Compound & Space group & System & Functional & Remark & Result \\
\hline
hexagonal lanthanum oxide & - & Si$_{\mathrm{i}}$ migration, path: the lowest for long-range travel within one plane, charge 0 & PBEsol & a rival form or path lies close; not checked against measurements & pressure derivative of the migration barrier, dE_m/dP 3.9 Å^3; biaxial strain sensitivity of the activation energy for migration, (001) plane, tension positive 36 meV/%; lowest (signed) strain coefficient of the migration energy among orientations, under uniaxial tension along [100] -24 meV/%; upper limit over orientations of the slope of hopping barrier versus tensile strain, uniaxial loading along [100] 63 meV/% \\
bcc molybdenum & - & diffusion of molybdenum-site indium via molybdenum vacancies, path: the lowest for long-range travel & RPBE & the same calculation in PBEsol missed its lab check & pressure derivative of the migration barrier, dE_m/dP 0.4 Å^3; minimum ∂E$_m$/∂ε$_{biax}$ over orientations, (110) plane, tensile strain positive -55 meV/%; dE_m/dε for in-plane biaxial strain, (110) plane (ε > 0 in tension, max. over orientations) 56 meV/%; lowest (signed) strain coefficient of the migration energy among orientations, under uniaxial tension along [100] -8 meV/%; upper limit over orientations of the slope of hopping barrier versus tensile strain, uniaxial loading along [100] 7 meV/% \\
alpha-alumina & - & K$_{\mathrm{i}}$ migration, path: the lowest for long-range travel within one plane, charge +1 & HSE06 & a rival form or path lies close; not checked against measurements & pressure derivative of the migration barrier, dE_m/dP -1.3 Å^3; biaxial strain sensitivity of the activation energy for migration, (001) plane, tension positive 190 meV/%; lowest (signed) strain coefficient of the migration energy among orientations, under uniaxial tension along [100] -14 meV/%; upper limit over orientations of the slope of hopping barrier versus tensile strain, uniaxial loading along [100] 118 meV/% \\
zinc-blende indium phosphide & - & diffusion of indium-site germanium via indium vacancies, path: the lowest for long-range travel, charge -2 & HSE06 & the same calculation in r2SCAN missed its lab check & pressure derivative of the migration barrier, dE_m/dP -1.3 Å^3; minimum ∂E$_m$/∂ε$_{biax}$ over orientations, (001) plane, tensile strain positive -54 meV/%; dE_m/dε for in-plane biaxial strain, (001) plane (ε > 0 in tension, max. over orientations) 124 meV/%; lowest (signed) strain coefficient of the migration energy among orientations, under uniaxial tension along [110] -31 meV/%; upper limit over orientations of the slope of hopping barrier versus tensile strain, uniaxial loading along [110] 67 meV/% \\
diamond (carbon) & - & K$_{\mathrm{i}}$ migration, path: the lowest for long-range travel, charge +1 & r2SCAN & this method missed its lab check & pressure derivative of the migration barrier, dE_m/dP 1.9 Å^3; minimum ∂E$_m$/∂ε$_{biax}$ over orientations, (001) plane, tensile strain positive -157 meV/%; dE_m/dε for in-plane biaxial strain, (001) plane (ε > 0 in tension, max. over orientations) 31 meV/%; lowest (signed) strain coefficient of the migration energy among orientations, under uniaxial tension along [110] -449 meV/%; upper limit over orientations of the slope of hopping barrier versus tensile strain, uniaxial loading along [110] 294 meV/% \\
C54-titanium disilicide & - & diffusion of silicon-site phosphorus via silicon vacancies, path: the lowest for long-range travel along one line & r2SCAN & a rival form or path lies close; not checked against measurements & pressure derivative of the migration barrier, dE_m/dP 2.0 Å^3; biaxial strain sensitivity of the activation energy for migration, (001) plane, tension positive -30 meV/%; dE_m/dε (uniaxial stress ∥ [100], tensile ε > 0) -37 meV/% \\
tantalum & Im$\bar{3}$m, #229 & diffusion of tantalum-site magnesium via tantalum vacancies, path: the lowest for long-range travel & PBEsol & a rival form or path lies close; this method missed its lab check & pressure derivative of the migration barrier, dE_m/dP 0.4 Å^3; minimum ∂E$_m$/∂ε$_{biax}$ over orientations, (110) plane, tensile strain positive -59 meV/%; dE_m/dε for in-plane biaxial strain, (110) plane (ε > 0 in tension, max. over orientations) 56 meV/%; lowest (signed) strain coefficient of the migration energy among orientations, under uniaxial tension along [100] -4 meV/%; upper limit over orientations of the slope of hopping barrier versus tensile strain, uniaxial loading along [100] 3 meV/% \\
monoclinic hafnium oxide & - & Cu$_{\mathrm{i}}$ migration, path: the lowest for long-range travel, charge +2 & r2SCAN & a rival form or path lies close; not checked against measurements & pressure derivative of the migration barrier, dE_m/dP 6.4 Å^3 \\